ordered Hf₀.₅Zr₀.₅O₂ in Pc, Al–Ta defect pair (Al_Hf–Ta_Hf), polar orthorhombic phase, Hf and Zr in alternate (001) planes, charge -1, spin 1/2, about C1 symmetry, nucleus: Ta with 7 O at 1.97 to 2.34 Å, part of the defect and with the most spin by DD-PBE0 on HSE06 geometries (remark: transition-metal guests' couplings missed their lab check; much of the isotropic part may be the PAW potential's error; the PAW potential made test molecules' isotropic parts too large; the orbital term is left out, and may be large; the isotropic part lacks core polarization) => isotropic hyperfine interaction parameter for tantalum-181 -533 MHz
monoclinic HfO2 in P21/c, C on O's site next to Ta on Hf's site, charge -2, spin 1/2, on the O site with 4 Hf at a mean 2.20 Å, about C1 symmetry, nucleus: Ta with 1 C at 2.03 Å and 6 O at 2.08 to 2.28 Å, part of the defect and with the most spin by PBEsol on HSE06 geometries (remark: transition-metal guests' couplings missed their lab check; much of the isotropic part may be the PAW potential's error; the PAW potential made test molecules' isotropic parts too large; the orbital term is left out, and may be large; the isotropic part lacks core polarization) => isotropic hyperfine interaction parameter for tantalum-181 -216 MHz